{"compound": "Nd1 P3 Se1 Th1", "space_group": "P2/m, #10", "method": "r²SCAN", "volume [Å³ per atom]": 23}
{"compound": "La1 Nb8 Ti1(001) slab", "space_group": "P4/nmm, #129", "method": "PBE", "work function [eV]": 2.8}